With DFT-r2SCAN, we obtain for a neutral N vacancy in K2NaAg3C6N6 (P-31m) (36-atom cell) a mean outward shift of the defect site's first shell of neighbours of -0.261 Å and a largest shift of a host atom of 0.275 Å.

Calculations on the Ga$_{\mathrm{In}}$[0] defect (site 1 of 4) in ordered In$_{0.5}$Ga$_{0.5}$Se$_{0.875}$Te$_{0.125}$ (#6) (32-atom cell) with r²SCAN+D3(BJ) yield a mean outward shift of the defect site's first shell of neighbours of -0.139 Å and a largest shift of a host atom of 0.163 Å.

Calculations on the Se$_{\mathrm{Te}}$[0] defect in Sn$_3$TeSe$_3$ (#11) (28-atom cell) with DFT-r2SCAN yield a mean outward shift of the defect site's first shell of neighbours of -0.034 Å and a largest shift of a host atom of 0.104 Å.

With DFT-r2SCAN, we obtain for the V$_{\mathrm{Mo}}$[0] defect in MoCo$_3$ (#139) (32-atom cell) a mean outward shift of the defect site's first shell of neighbours of -0.093 Å and a largest shift of a host atom of 0.104 Å.

Calculations on the P$_{\mathrm{Al}}$[0] defect in ordered Ga$_{0.6}$Al$_{0.4}$P$_{0.6}$Sb$_{0.4}$ (#8) (30-atom cell) with DFT-r2SCAN yield a mean outward shift of the defect site's first shell of neighbours of 0.040 Å and a largest shift of a host atom of 0.246 Å.

Calculations on a neutral Te-on-S antisite (site 1 of 2) in Mo3S3SeTe2 (Cm) (36-atom cell) with r²SCAN+D3(BJ) yield a mean outward shift of the defect site's first shell of neighbours of 0.057 Å and a largest shift of a host atom of 0.092 Å.

With DFT-r2SCAN, we obtain for the V$_{\mathrm{Mo}}$[0] defect in ordered W$_{0.5}$Mo$_{0.5}$Al (#99) (32-atom cell) a mean outward shift of the defect site's first shell of neighbours of -0.032 Å and a largest shift of a host atom of 0.141 Å.

Calculations on the Co$_{\mathrm{Cu}}$[0] defect (next to 10 Co and 2 Cu) in Co$_5$NiCu$_2$ (#25) (32-atom cell) with DFT-r2SCAN yield a mean outward shift of the defect site's first shell of neighbours of -0.011 Å and a largest shift of a host atom of 0.032 Å.